Simulation summary

Br1 I2 La1 in #63, biaxial ε_∥ = -3%, (010) plane
functional: HSE06+D3
cell parameter a: 4.214 angstrom
b lattice parameter: 14.40 angstrom
unit-cell edge length c: 9.642 angstrom
D_calc: 5.365 g/cm3
average nearest-neighbor distance ⟨d_NN⟩: 3.104 angstrom
smallest first-neighbour distance of iodine: 3.268 angstrom